DFT results

formula  space group  case  functional  remark  result
Zr2Ti2SiGe  Imma  -  DFT (PBEsol)  -  DOS within ~0.4 eV of E_F 0.826 states/eV per atom; G_H 60.66 GPa; E_Hill 159.0 GPa; Γ-point frequency of the computational cell's topmost phonon branch 352.3 cm^-1; mixing enthalpy with respect to P4/nmm ZrTiSi and P4/nmm ZrTiGe 0.540 meV/atom; Poisson's ratio (Hill) 0.310
ZrNb5N6  #187  -  r2SCAN+SOC  -  DOS within ~0.4 eV of E_F 0.237 states/eV per atom
Ta4GeSi7  Pmm2  on the lattice of W4GeSi7  SCAN  -  DOS within ~0.4 eV of E_F 0.263 states/eV per atom
WInO4  #14  -3.6% strain along [100], no Poisson relaxation  rev-vdW-DF2  -  DOS within ~0.4 eV of E_F 0.391 states/eV per atom
GaB2N2As  #156  in the GaB2N2P lattice  rVV10  -  DOS within ~0.4 eV of E_F 0.147 states/eV per atom
PdPtAl4  #123  -  hybrid DFT (HSE06)  doubtful  DOS within ~0.4 eV of E_F 0.340 states/eV per atom
Cd5Mn3Se4Te4  R3m  on the lattice of Cd5Zn3Se4Te4  DFT (PBEsol)  -  DOS within ~0.4 eV of E_F 0.235 states/eV per atom; spin polarization ratio near the Fermi energy -80.25 %; highest spin moment of any atom 4.373 μB
Nb3MoS8  R3m  +3% biaxial strain in the (0001) plane, other dimensions held  GFN1-xTB (tight binding)  doubtful: it relaxed to a cell whose proportions differ from the given one's by over 8%  DOS within ~0.4 eV of E_F 0.825 states/eV per atom; E_strain 14.64 meV/atom; average in-plane stress (σ_xx + σ_yy)/2 (tensile > 0) 4.433 GPa
La4BiSbO4  #65  -  DFT (r2SCAN)  -  DOS within ~0.4 eV of E_F 0.169 states/eV per atom; Γ-point frequency of the computational cell's topmost phonon branch 526.9 cm^-1; mixing enthalpy with respect to I4/mmm La2BiO2 and I4/mmm La2SbO2 0.454 meV/atom
TaVRh2  #123  -  DFT (LDA)  -  DOS within ~0.4 eV of E_F 1.006 states/eV per atom
Ti3NbN  Pm-3m  -  DFT (PBEsol)  -  DOS within ~0.4 eV of E_F 0.676 states/eV per atom
Mg6NiPtPd4  #139  under uniaxial strain of -0.8% in the [001] direction  DFT (PBEsol)  -  DOS within ~0.4 eV of E_F 0.307 states/eV per atom; E_strain 0.206 meV/atom; uniaxial stress (+ tensile, − compressive) -0.495 GPa
Pb3CdSn2Te6  #38  -  r2SCAN+SOC  -  DOS within ~0.4 eV of E_F 0.121 states/eV per atom
HfNb2O4  #141  -  DFT (r2SCAN)  -  DOS within ~0.4 eV of E_F 0.287 states/eV per atom
SrRu2Si2  #139  -  HISS  -  DOS within ~0.4 eV of E_F 0.159 states/eV per atom
V2MoCr  #71  -  SCAN+rVV10  -  DOS within ~0.4 eV of E_F 0.951 states/eV per atom
WOCl3  #63  -  rVV10  -  DOS within ~0.4 eV of E_F 0.589 states/eV per atom; Γ-point frequency of the computational cell's topmost phonon branch 712.2 cm^-1
MgZn7Si4  #215  -  hybrid DFT (HSE06)  doubtful  DOS within ~0.4 eV of E_F 0.153 states/eV per atom
Ca4MgCdPd4  #12  -  hybrid DFT (HSE06)  -  DOS within ~0.4 eV of E_F 0.355 states/eV per atom; mixing enthalpy with respect to Immm Ca2MgPd2 and Immm Ca2CdPd2 0.083 meV/atom
CsCl-type RuZr  -  -  DFT (r2SCAN)  -  DOS within ~0.4 eV of E_F 0.318 states/eV per atom; Γ-point frequency of the computational cell's topmost phonon branch 226.0 cm^-1
AlIn3AsBi3  Pmm2  -  N12  -  DOS within ~0.4 eV of E_F 0.117 states/eV per atom; mixing enthalpy with respect to Pmm2 Al4AsBi3 and Pmm2 In4AsBi3 9.965 meV/atom
Sc6Zn2HgAl3  Cmmm  -  SOGGA  -  DOS within ~0.4 eV of E_F 0.651 states/eV per atom; mixing enthalpy with respect to P4/mmm Sc2ZnAl and P4/mmm Sc2HgAl 5.866 meV/atom
ScCuRhSi2  F222  -  BEEF-vdW  -  DOS within ~0.4 eV of E_F 0.578 states/eV per atom; Γ-point frequency of the computational cell's topmost phonon branch 492.8 cm^-1
ZrPdSi  #187  -  DFT (LDA)  -  DOS within ~0.4 eV of E_F 0.439 states/eV per atom
W2CoRu5  #139  -  OFR2  -  DOS within ~0.4 eV of E_F 0.872 states/eV per atom
Y2Ru4Ge2AsP  #38  -  PBEsol+SOC  -  DOS within ~0.4 eV of E_F 0.410 states/eV per atom
Sc4TiVNi6  C2/m  at 15 GPa  optB86b-vdW  -  DOS within ~0.4 eV of E_F 0.857 states/eV per atom
CaLaIrRuSn2  Pmm2  -  DFT (PBEsol)  -  DOS within ~0.4 eV of E_F 0.595 states/eV per atom; Γ-point frequency of the computational cell's topmost phonon branch 211.5 cm^-1; mixing enthalpy with respect to P4mm CaLaRu2Sn2 and P4mm CaLaIr2Sn2 -8.775 meV/atom
In3Pt2  #12  -  DFT (PBEsol)  -  DOS within ~0.4 eV of E_F 0.239 states/eV per atom; Γ-point frequency of the computational cell's topmost phonon branch 188.3 cm^-1
SrMgAuSiGe  #20  -  hybrid DFT (HSE06)  -  DOS within ~0.4 eV of E_F 0.201 states/eV per atom; G_H 44.80 GPa; E_Hill 109.8 GPa; Γ-point frequency of the computational cell's topmost phonon branch 356.4 cm^-1; mixing enthalpy with respect to I-4m2 SrMgAuSi2 and I-4m2 SrMgAuGe2 -0.449 meV/atom; Poisson's ratio (Hill) 0.225
MoRh2Si  #123  -  hybrid DFT (HSE06)  -  DOS within ~0.4 eV of E_F 0.438 states/eV per atom; Γ-point frequency of the computational cell's topmost phonon branch 401.7 cm^-1
Hf3ZrGe4Sb4  #107  at 4 gigapascals  DFT (LDA)  -  DOS within ~0.4 eV of E_F 0.317 states/eV per atom